{"formula": "Fe2Mn4V5", "sg": "No. 123", "xc": "DFT-r2SCAN", "density [g/cm³]": 6.83, "energy above competing phases [meV/atom]": -1, "cohesive energy [eV/atom]": 4.35, "states at Fermi level [per eV per atom]": 0.43}
{"formula": "BeCN2", "sg": "P21/c", "xc": "DFT-r2SCAN", "bulk modulus [GPa]": 192}
{"formula": "hcp nickel", "sg": "No. 194", "measured": "Ni (α): cohesive energy 101 kcal/mol", "xc": "the RPA on formation and cohesion (on r2SCAN's orbitals)", "formation energy by the RPA [eV per atom]": 0.00, "cohesive energy by the RPA [eV per atom]": 4.26}
{"formula": "AgMg2InS4", "sg": "Pmn21", "xc": "DFT-HSE06", "computed least direct gap [eV]": 2.88, "computed band gap with spin-orbit coupling [eV]": 2.88}
{"formula": "Hf2O6RbY", "sg": "No. 14", "xc": "DFT-r2SCAN", "magnetic moment [μB per atom]": 0.00}
{"formula": "LuO4Pu", "sg": "No. 141", "xc": "DFT-r2SCAN", "formation energy [eV per atom]": -3.46}
{"formula": "Cu3GaNi3O28P8Tl", "sg": "No. 1", "xc": "r2SCAN+U", "bulk modulus [GPa]": 90}
{"formula": "α-Hg2O7Te2", "xc": "DFT-r2SCAN", "shear modulus [GPa]": 36, "Young's modulus [GPa]": 94}
{"formula": "HfGeO4", "sg": "I41md", "xc": "DFT-r2SCAN", "magnetic moment [μB per atom]": 0.00}
{"formula": "Cu2O4Po", "sg": "No. 88", "xc": "r2SCAN+U", "largest atomic moment [μB]": 0.64, "magnetisation [T]": 0.00, "lead of parallel spins over the best other order [meV per magnetic atom]": -9}
{"formula": "LaCu3S3", "sg": "Pnma", "xc": "HSE06+D3", "volume [Å³ per atom]": 16.8}
{"formula": "ordered CoSn0.0625Si0.9375", "sg": "No. 146", "xc": "DFT-r2SCAN", "volume [Å³ per atom]": 10.8}
{"formula": "Ir2Si2Y", "sg": "No. 139", "xc": "DFT-r2SCAN", "shear modulus [GPa]": 115, "Young's modulus [GPa]": 287}
{"formula": "Cu2O5Si2", "sg": "No. 63", "xc": "DFT-r2SCAN", "formation energy [eV per atom]": -2.08}
{"formula": "Cu3Ge2Nb2O12", "sg": "No. 12", "case": "(001) facet", "xc": "r2SCAN+U", "remark": "may be polar", "surface energy [J/m²]": 1.27}
{"formula": "B6ErHoTa", "sg": "No. 187", "xc": "r2SCAN+rVV10", "bulk modulus [GPa]": 217}